1. AgCr5O8 (space group Pmna): PBE+U formation energy -1.90 eV per atom